First-principles data

## wurtzite AlN(0001) capacitor with short-circuited W(110) electrodes, 8 cation planes thick, bcc W strained to fit the film, abrupt single-domain model, at the interface that the polarization points toward
r2SCAN+rVV10 results
remark: not checked against measurements
areal density of contacts from the film's Al to the electrode's W: 26.4 per nm²
shortest length of contacts from the film's Al to the electrode's W: 2.75 Å
mean length of contacts from the film's Al to the electrode's W: 3.01 Å